DFT results

According to HSE06 at r2SCAN's lattice, a substitutional platinum atom adjacent to fluorine in an interstitial position in Si (charge -1, C1 but nearly Cs symmetry, local vibrational mode: the only one found about its light atoms, mainly a stretch of Si-F) (remark: further local modes may be missing) has a harmonic vibrational frequency (64-site supercell, single k-point) of 764 cm⁻¹. According to rev-vdW-DF2, the band of the Si-O stretch of OH bonded to Hf and Si (mixed with the bend of OH bonded to Si; one mode per cell) at the reacting site after the step O-H* + HfCl4 → O-HfCl3* + HCl on amorphous SiO2 with 4.1 OH per nm² (1.5 nm² cell) (remark: such values missed their lab check in r2SCAN+rVV10; one small patch, and a learned potential made the glass; the product may have lower forms) has a band position (harmonic approximation) of 821 cm⁻¹.